First-principles data

At the PBE level, Se [C2/m, #12] (at p = 4 GPa) shows a mean Fermi velocity ⟨v_F⟩ of 6.016 10⁵ m/s.

At the PBE level, Ag [Im-3m] shows a mean Fermi velocity ⟨v_F⟩ of 13.65 10⁵ m/s.